Calculated properties

BaIn4 [No. 139], neutral Ba vacancy defect, 25-atom cell, Ba-rich; PBE+D3 (remark: doubtful: it includes the strain energy of another functional's geometry); ΔEf: 3.0 eV
W5S6Se4 [No. 8], neutral Se-on-S antisite (site 4 of 6), 30-atom cell, from the pure elements; PET-OMat-S+D3(BJ) (machine-learned potential); ΔEf: 0.6 eV
Ga2AlPAs2 [No. 119], neutral Al-on-Ga antisite, 30-atom cell, from the pure elements; LDA (remark: doubtful: it includes the strain energy of another functional's geometry); ΔEf: -0.4 eV
Ge2SiN4 [No. 9], neutral N vacancy defect (site 3 of 4), 28-atom cell, from the pure elements; SevenNet-l3i5 (machine-learned potential); ΔEf: 2.5 eV
Na2Cu2TeO6 [No. 12], neutral Na vacancy defect, 33-atom cell, from the pure elements; PBE; ΔEf: 3.3 eV
InAl3O6 [No. 148], neutral interstitial Al, 30-atom cell, from the pure elements; PBE (remark: doubtful: it includes the strain energy of another functional's geometry); ΔEf: 3.3 eV
In5P2As3 [No. 8], neutral In-on-As antisite (site 3 of 3), 30-atom cell, from the pure elements; PBEsol (remark: doubtful); ΔEf: 2.1 eV
Al8C3Si3 [P-1], neutral Al vacancy (site 1 of 4), 28-atom cell, from the pure elements; PBEsol+D3 (remark: doubtful: it includes the strain energy of another functional's geometry); ΔEf: 0.7 eV